compound & symmetry & system & method & remark & result \\
\hline
Mg6TiO8 & Fm-3m & - & SevenNet-0 (machine-learned potential) & - & longitudinal speed of sound in a polycrystal 8.110 km/s; transverse speed of sound in a polycrystal 4.622 km/s; elastic Debye temperature 701.3 K \\
Ir4Ga3Si & P4/mmm & - & PET-OMat-S (machine-learned potential) & - & elastic constant C11 396.8 GPa; elastic constant C12 87.07 GPa; elastic constant C13 165.4 GPa; elastic constant C33 276.2 GPa; elastic constant C44 -62.38 GPa \\
monoclinic Cd3MgSe4 & #8 & - & PET-OMAD-S (machine-learned potential) & - & shear modulus (Hill average) 13.18 GPa; Young's modulus (Hill average) 36.31 GPa; highest zone-centre vibration of the computed cell 271.8 cm⁻¹; energy of mixing from CdSe and MgSe in the P63mc structure 2.538 meV/atom; Poisson's ratio (Hill average) 0.378; longitudinal speed of sound in a polycrystal 3.633 km/s \\
MgFePt2 & P4/mmm & +0.5% biaxial strain in the (001) plane & DFT-PBEsol & - & magnetic moment 0.87 μB/atom \\
cubic GaZr6Si & #200 & - & PET-OMat-S (machine-learned potential) & - & shear modulus (Hill average) 37.19 GPa; Young's modulus (Hill average) 99.08 GPa; elastic constant C11 167.0 GPa; elastic constant C12 63.91 GPa; elastic constant C44 29.83 GPa; Poisson's ratio (Hill average) 0.332 \\
VNi2Zn & P4/mmm & - & DFT-r2SCAN & without LO-TO splitting & highest zone-center phonon 304 cm-1 \\
La2Co2I & P-6m2 & - & DFT-PBEsol & - & formation energy -0.67 eV/atom \\
trigonal Ba3Sb2 & #164 & - & DFT-PBEsol & doubtful: the gap is so narrow that the bands may be inverted & electron effective mass 0.39 m_e \\
orthorhombic Rb2KCsBr4F4 & #38 & - & DFT-r2SCAN & - & density 3.740 g/cm³; mean distance to the nearest neighbour 2.542 Å; lattice constant a 5.769 Å; lattice constant b 5.769 Å; lattice constant c 19.70 Å; mean distance from Cs to its 5 nearest neighbours 2.905 Å \\
orthorhombic Cu2Si & #63 & - & PET-MAD-S 1.6 (machine-learned potential) & - & bulk modulus 133 GPa \\
BaB2HfO6 & R-3 & +2% uniaxial strain along [11-20] & DFT-HSE06 & - & lattice constant c 16.98 Å; density 5.460 g/cm³; mean distance to the nearest neighbour 1.584 Å; shortest distance from B to its first shell of neighbours 1.368 Å; longest distance from B to its first shell of neighbours 1.373 Å; mean transverse strain -0.745 % \\
orthorhombic VK2Br3F & #71 & - & DFT-r2SCAN & not the ground state; without LO-TO splitting & highest zone-center phonon 399 cm-1 \\